First-principles data

At the DFT (PBEsol) level, the (010) surface of ScInAl2N4 (C2/m, no. 12) (7.6 Å thick film) shows a surface energy σ of 2.48 J/m2.

According to r2SCAN meta-GGA, the (110) surface of ZnAl3 (P4/mmm, no. 123) (8.0 Å thick film) has a surface energy σ of 1.06 J/m2.

At the r2SCAN+D4 level, the (010) surface of Al2NP (Cm, no. 8) (3.5 Å thick film) shows a surface energy σ of 0.90 J/m2.

According to DFT-LDA, the (11-20) surface of Mg3Hf2 (R-3m, no. 166) (11.1 Å thick film) (remark: doubtful: it includes the strain energy of another functional's geometry) has a surface energy σ of 1.46 J/m2.

At the r2SCAN+rVV10 level, the (110) surface of Nb2WMo (P4/mmm, no. 123) (9.0 Å thick film) shows a surface energy σ of 3.12 J/m2.

According to r2SCAN meta-GGA, the (010) surface of AgH3NBr (P21/m, no. 11) (11.8 Å thick film) has a surface energy σ of 0.13 J/m2.

At the r2SCAN+D3(BJ)-ATM level, the (010) surface of MoIr5 (C2/m, no. 12) (5.8 Å thick film) shows a surface energy σ of 3.61 J/m2.

At the HSE12 level, the (100) surface of LaYSbO2 (I4mm, no. 107) (7.8 Å thick film) (remark: doubtful: it includes the strain energy of another functional's geometry) shows a surface energy σ of 0.86 J/m2.

At the PET-MAD-S 1.6 (machine-learned potential) level, the (100) surface of SrCa2Cu9 (C2/m, no. 12) (8.4 Å thick film) shows a surface energy σ of 1.04 J/m2.

At the DFT (PBEsol) level, the (001) surface of Mg2GeO4 (Fddd, no. 70) (8.1 Å thick film) shows a surface energy σ of 1.09 J/m2.

At the r2SCAN meta-GGA level, the (100) surface of GaAlN2 (Pca21, no. 29) (13.6 Å thick film) shows a surface energy σ of 2.16 J/m2.

According to rMS-RPBEl, the (11-20) surface of KBiSSe (R3m) (10.4 Å film) (remark: doubtful: it includes the strain energy of another functional's geometry) has a surface energy σ of 0.30 J/m2.

At the HSE06 hybrid DFT level, the (10-10) surface of NbMnAs (P-62m, no. 189) (22.3 Å thick film) (remark: not the ground state; doubtful: it includes the strain energy of another functional's geometry) shows a surface energy σ of 1.40 J/m2.

According to r2SCAN meta-GGA, the (110) surface of Ca2La3Ir2 (C2/m, no. 12) (11.2 Å thick film) has a surface energy σ of 0.82 J/m2.

According to HISS, the (110) surface of CoCu2Al2 (I4mm, no. 107) (8.4 Å thick film) (remark: doubtful: it includes the strain energy of another functional's geometry) has a surface energy σ of 1.03 J/m2.

According to r2SCAN meta-GGA, the (100) surface of Y2Pd2In (P4/mbm) (15.3 Å film) has a surface energy σ of 1.41 J/m2.